DFT results

Formula; Symmetry; System; Method; Remark; Result
the reaction H2O* → OH* + H* on Si-terminated PtSi(011) (axes b < a < c) precovered with 7.6 O per nm²; -; 1.58 nm² cell; RPBE//rev-vdW-DF2; "the surface itself rearranges; the layer rearranges into a lower form than its reference; the layer has a lower arrangement that the search missed; counts from the reactant's rearranged layer; may include a further rebuilding of the surface"; barrier height from the adsorbed reactant to the transition state 0.66 eV
monoclinic ZrO2; -; Mg-on-Zr substitution complexed with a Ti-on-Zr substitution, charge -1, spin 1/2, about C1 symmetry, nucleus: Mg with 6 O at 2.10 to 2.27 Å, part of the defect, 2.17 Å from the atom with the most spin; DD-PBE0 on HSE06 geometries; this charge is never the stable one; "CQ(²⁵Mg) -6.09 MHz; site spin magnetisation (Voronoi-cell integration) -0.003 electrons"
Si-doped BP (F-43m, 3.12% of P sites substituted, 1.3×10²¹ cm⁻³); -; periodic neutral impurities, r2SCAN lattice of the undoped host, spin-orbit coupling neglected; HSE06 on r²SCAN geometries; not checked against measurements; depth of the Fermi level below the VBM (pristine host, same hole density, compensating jellium) 0.365 eV
NbSi2; P6222, #180; H bound to the Si vacancy, H with 1 Si and 1 Nb neighbors; r²SCAN+rVV10 on rescaled r²SCAN geometries; not checked against measurements; "Eb of interstitial H to the vacancy (no ZPE, Eb > 0 for attraction) 0.89 eV; Eb(H–vacancy) for interstitial H (positive = bound, incl. r²SCAN ZPE) 0.90 eV"
Si3H8 on Co/Si-terminated CoSi(100) with 3.2 Me-amd nm⁻² preadsorbed; -; 1.56 nm² cell, Me-amd: N,N'-dimethylacetamidinate; optB88-vdW//rev-vdW-DF2; "the same calculation in rev-vdW-DF2 missed its lab check on clean surfaces; it may split as it lands; the layer has a lower arrangement that the search missed"; ΔE_ads (negative for stable adsorption) -0.87 eV
amorphous indium gallium oxide with an atomic In:Ga ratio of 2:1; -; "O atom (bonded to 2 In and 2 Ga; 3.36 Å from the defect) at an O vacancy holding two H (charge +2; as one H on metal and a hydroxyl; the missing O was bonded to 2 In and 2 Ga; nearest metals Ga at 1.9 Å, In at 2.2 Å, In at 2.3 Å, Ga at 3.3 Å and Ga at 3.5 Å)"; r²SCAN; "such values missed their lab check; a learned potential made the glass"; "C_Q(¹⁷O) -3.50 MHz; ηQ 0.20"
HfO2; Pca21; Si on Hf's site next to a vacancy of O, charge +1, spin 1/2, on the O site with 4 Hf at a mean 2.18 Å, about C1 symmetry, nucleus: Hf with 6 O at 2.03 to 2.23 Å, 3.48 Å from the atom with the most spin; HSE; "hardly checked against measurements for such a metal; the electron may be partly the host's own; the orbital term is left out, and may be large; the isotropic part lacks core polarization"; "isotropic hyperfine coupling constant of ¹⁷⁷Hf 105 MHz; ¹⁷⁷Hf anisotropic hyperfine parameter b (A∥ = a + 2b) 11.4 MHz"
amorphous gallium zinc oxide with an atomic Ga:Zn ratio of 1:1; -; "Ga atom (neighbours O at 1.86, 1.89, 2.02 and 2.21 Å; H at 1.59 Å; nearest metal Ga at 2.84 Å; 1.59 Å from the defect) at an O vacancy holding two H (charge 0; as two H on metals; the missing O was bonded to 2 Ga and 1 Zn; nearest metals Ga at 1.8 Å, Ga at 2.1 Å, Zn at 2.1 Å, Ga at 3.5 Å and Zn at 3.7 Å)"; LAK on r²SCAN geometries; "such values missed their lab check; a learned potential made the glass; the sign means little, as η is near 1"; "NQCC C_Q for Ga-71 24.3 MHz; ηQ 0.90"
CCCHCHCHCO* fragmentation step giving CHCHCHCC* + CO* on an Ir(100) slab; -; -; optB88-vdW//rev-vdW-DF2; not checked against measurements; energy of reaction with all species adsorbed separately -1.04 eV
Ni(CO)3 on Al/Ni-terminated NiAl(110) with 12.8 preadsorbed Al atoms/nm²; -; slab area 0.94 × 10⁻¹⁴ cm² per cell; rev-vdW-DF2; the surface itself rearranges; "nearest-neighbour Ni_ads–Al_surf distance 2.49 angstrom; nearest-neighbour C_ads–Al_surf distance 2.03 angstrom; nearest-neighbour O_ads–Al_surf distance 1.85 angstrom; longest Ni-C bond length in the adsorbate 1.98 angstrom; longest C-O bond length in the adsorbate 1.51 angstrom"
CH3CH2I* → CH2CH2I* + H* on Mo(110) already carrying 10.7 × 10¹⁴ F adatoms/cm²; -; slab area 1.12 × 10⁻¹⁴ cm² per cell; harmonic transition-state theory on r²SCAN+rVV10//rev-vdW-DF2; "the same calculation in rev-vdW-DF2 missed its lab check on clean surfaces' barriers; the layer rearranges into a higher form than its reference, and a lower one may exist; an adsorbed state may be short-lived; the layer has a lower arrangement that the search missed; the barrier may be too high, as the path starts above the reactants' lowest state"; log10 of the reverse reaction rate per site in s⁻¹ at unit coverages and 300 °C 4.3
short-circuited Mo(110)/Pca2_1-ZrO2(001)/Mo(110) heterostructure; -; 8 cation planes thick, bcc Mo strained to fit the film, abrupt single-domain model, polarization counted from cubic fluorite, with 1/2 O removed and 1/2 F added for each outermost cation at its top interface, polarized away from the top interface; RPBE on r²SCAN+rVV10 geometries; the same calculation in HSE06 missed its lab check; "n-type SBH (polarization away from the interface) 1.22 eV; electron injection barrier at the electrode to which the polarization points 1.26 eV; depth of the valence-band maximum below the electrode Fermi level (P away from the interface) 2.73 eV; φBp at the interface where P points from the film into the electrode 2.70 eV"
Si; Fd-3m; interstitial Mg at the perfect 60° dislocation, Burgers vector 1/2⟨110⟩, line along ⟨110⟩, glide plane (111), core structure: glide set, with a 5/7 ring and its core atoms paired along the line, one defect per 15.4 Å of line; dielectric-dependent r²SCAN hybrid on r²SCAN geometries; the same calculation in r2SCAN missed its lab check; defect–dislocation binding energy at midgap EF, q = 0 at the core and q = +2 in the bulk, positive for attraction 1.38 eV
diffusion of the pair of substitutional Co and a vacancy on Cu sites in bulk θ-CuAl2; -; -; GGA-PBEsol; not checked against measurements; diffusion barrier 2.20 eV
amorphous indium gallium oxide with an atomic In:Ga ratio of 1:5; -; "O atom (bonded to 1 In and 2 Ga; 2.61 Å from the defect) at an O vacancy holding one H (charge +1; as H on metal; the missing O was bonded to 1 In and 2 Ga; nearest metals Ga at 1.7 Å, Ga at 1.8 Å, In at 2.6 Å, Ga at 3.3 Å and In at 3.7 Å)"; r²SCAN; "not checked against measurements; a learned potential made the glass; without the cell's charged background, about 0.2 eV higher per unit of positive charge; with the core hole its sign may differ"; "O 1s binding energy shift in the initial-state approximation, relative to the O mean in the pristine film 0.42 eV; O 1s BE shift (initial state only, same atom, defective minus pristine) 0.54 eV"
reaction Al(CH3CH(CH2)CH3)3I* + ZrI3* → Al(CH3CH(CH2)CH3)2I* + Zr(CH3CH(CH2)CH3)I3* on Al-terminated D023-ZrAl3(110); -; -; harmonic transition-state theory on r²SCAN+rVV10//rev-vdW-DF2; the same calculation in rev-vdW-DF2 missed its lab check on barriers; log10 of the reverse reaction rate per site in s⁻¹ at unit coverages and 300 °C -3.6